{"compound": "dangling bond on a silicon atom with two Si and one O nearest neighbors, in the vicinity of the HfSiO₄/Si(001) interface", "system": "0.7 Å into the Si from interface 1, the upper (001) face of Si against HfSiO4, total charge +1, reaction: Si-H + H in a bond of the channel → bare Si + H2", "method": "DFT-r2SCAN", "remark": "one path at one site in one model; the reactants have a lower arrangement; the same calculation in HSE06 missed its lab check", "initial-state energy EIS referenced to an isolated neutral DB, H₂(g) and a hole at the silicon valence band edge [eV]": -0.29}